Formula & System & Theory & Contact hyperfine coupling to the lithium-7 nucleus [MHz] & Dipolar HFCC A_dip of ⁷Li (A∥ = A_iso + 2A_dip) [MHz] & Nuclear quadrupole coupling constant of lithium-7 [MHz] & Spin density integrated over the atom's Voronoi cell [electrons] \\
\hline
monoclinic Ga₂O₃ & nitrogen-lithium pair (NO–LiGa), charge 0, spin 1/2, on the O site with 3 Ga at a mean 1.91 Å and the Ga site with 6 O at a mean 2.00 Å, about C1 symmetry, nucleus: Li with 5 O at 1.94 to 2.22 Å, part of the defect, 2.98 Å from the atom with the most spin & hybrid DFT (HSE06) & -0.13 & 1.10 & -0.16 & 0.004 \\